compound, case, theory, Mo-Cl internuclear distance for the bond broken in going from reactants to products [Å], Mayer bond order of the Mo–Cl bond broken in the reaction, H-N internuclear distance for the bond broken in going from reactants to products [Å], Mayer bond order of the H–N bond broken in the reaction, distance between the Mo and N atoms that become bonded in the reaction [Å], Mayer bond order for the molybdenum–nitrogen bond established in the course of the reaction
initial complex formed between Mo(NH2)3Cl and NH3 in the gas phase before protolytic cleavage to Mo(NH2)4 and HCl, triplet, ωB97X-D3(BJ), 2.34, 0.85, 1.02, 0.97, 2.32, 0.32